Computed values

- Cr1 Fe1 O3 (R$\bar{3}$): r2SCAN+U formation energy -1.95 eV/atom
- Fe1 Ir1 Pd2 (I4/mmm): r2SCAN density 13.43 g/cm³, cohesive energy 4.99 eV/atom, states at Fermi level 0.516 per eV per atom
- V2O5 (C2/m): GW (G₀W₀@r2SCAN) computed band gap 2.92 eV; vs observed: V2O5 (Pmmn): band gap 2.2 eV
- Bi2 Se1 Si2 (P$\bar{3}$): r2SCAN+rVV10 net magnetic moment 0.00 μB/atom